First-principles data

MS2 predicts that ZrSSe (space group #11) (remark: doubtful: it includes the strain energy of another functional's geometry) has a total energy with respect to the P3m1 structure of 1.66 meV/atom.